First-principles data

BEEF-vdW run on Ti3Ni3PtAs4 in Cm (remark: doubtful: it includes the strain energy of another functional's geometry) finished: formation energy from the elements = -0.6 eV per atom
MS0 run on Mg5Ag6Cd in Immm, #71 (remark: doubtful: it includes the strain energy of another functional's geometry) finished: formation energy from the elements = -0.3 eV per atom
rev-vdW-DF2 run on TaTiSe4 in P2/m, #10 finished: formation energy from the elements = -1.0 eV per atom
SevenNet-l3i5 (machine-learned potential) run on Fe4CoZn5 in P4/mmm, #123 finished: formation energy from the elements = 0.0 eV per atom